First-principles data

monoclinic NaMgBO3 [C2/c], Mg_Na[0] center, 36 atoms per supercell, pure elements as reference | SevenNet-l3i5 (machine-learned potential) | ΔEf: 0.64 eV
L12 Pd3Sn [Pm-3m], Sn_Pd[0] center, supercell of 32 atoms, under palladium-rich conditions | PET-OMAD-S (machine-learned potential) | ΔEf: 3.02 eV
hexagonal WSi2 [P6222], V_W[0] center, supercell of 27 atoms, under tungsten-rich conditions | DFT-PBE | ΔEf: 1.95 eV
rhombohedral ScInGa2O6 [R3], V_Sc[0] center, 40 atoms per supercell, pure elements as reference | SevenNet-0 (machine-learned potential) | ΔEf: 12.64 eV
LaAgF4 [R-3m], neutral F interstitial, 24-atom cell, from the pure elements | SevenNet-l3i5 (machine-learned potential) | ΔEf: -1.73 eV
rhombohedral Al2PAs [R3m], Al_P[0] center, in-plane biaxial strain of +1%, (0001) orientation (pseudocubic {111}), 64-atom simulation cell, elemental phases as reference | PBE+D3(BJ) (remark: doubtful: it includes the strain energy of another functional's geometry) | ΔEf: 4.08 eV
trigonal In3P2As [P3m1], V_In[0] center (site 4 of 6), 36 atoms per supercell, pure elements as reference | PBE+D3(BJ) (remark: doubtful: it includes the strain energy of another functional's geometry) | ΔEf: 3.60 eV
hexagonal MoSSe [P-6m2], V_Mo[0] center (next to 6 S), 24 atoms per supercell, pure elements as reference | PBE+D3(BJ) | ΔEf: 6.83 eV
cubic BaTaO3 [Pm-3m], V_Ta[0] center, 35 atoms per supercell, pure elements as reference | DFT-PBEsol | ΔEf: 1.20 eV
rhombohedral Cd7S5Se2 [R3m], Cd_i[0] center, 42 atoms per supercell, pure elements as reference | DFT-PBEsol (remark: doubtful: it includes the strain energy of another functional's geometry) | ΔEf: 1.69 eV
BeZnO2 [P3m1], neutral Zn vacancy, 36-atom cell, from the pure elements | MACE-MPA-0 (machine-learned potential) | ΔEf: 3.95 eV
monoclinic GeSi2N4 [P21/m], V_Si[0] center (site 1 of 2), 28 atoms per supercell, pure elements as reference | SCAN (remark: doubtful: it includes the strain energy of another functional's geometry) | ΔEf: 11.72 eV
trigonal Sn3SiGe4 [P3m1], Sn_i[0] center, 32 atoms per supercell, pure elements as reference | DFT (LDA) | ΔEf: 1.62 eV
cubic Cs2ReCl6 [Fm-3m], V_Cs[0] center, 36 atoms per supercell, pure elements as reference | PET-OMat-S (machine-learned potential) | ΔEf: 3.60 eV
trigonal TaSnS4 [P-3m1], H_i[0] center, 24 atoms per supercell, pure elements as reference | SevenNet-l3i5 (machine-learned potential) (remark: doubtful: it includes the strain energy of another functional's geometry) | ΔEf: 0.78 eV
trigonal YIn2N3 [P-3m1], V_N[0] center (next to 6 In), 24 atoms per supercell, pure elements as reference | DFT-PBEsol | ΔEf: 1.61 eV